r2SCAN+rVV10 gives an inhibitor layer of (dimethylamino)trimethylsilane (bound by SiMe3(NMe2) → SiC5H14N* + ½ H2) on Ru (0001), bare (1.57 nm² cell, 0.6 molecules per nm²) a mean length of the C-Ru bonds to the surface of 2.31 Å, a mean length of the N-Ru bonds to the surface of 2.30 Å, a mean Bader charge of a molecule's largest adsorbed fragment of -0.27 e and a change in the cell's dipole moment from the uninhibited surface (positive if its positive end points outward) of 0.88 e Å.